Simulation summary

r2SCAN on r2SCAN+rVV10 geometries run on α-cristobalite SiO2(101) with 4.9 single silanols per nm², C atom (in C10H25HfN2O; bonded to O and 3 C) of the adsorbed product of the step O-Hf(NEtMe)3* + tBuOH → O-Hf(NEtMe)2(OtBu)* + HNEtMe (earlier: Hf(NEtMe)4 binds at O-H and loses NEtMe as HNEtMe), coverage 0.61 per nm² (remark: the product may have lower forms) finished: Bader charge on C in the ground state = 0.56 e, Bader charge of C with the core hole (hole charge included) = -0.54 e, extra electrons in the adsorbate's Bader volumes with the core hole relative to the ground state (overestimate of charge transfer) = 0.09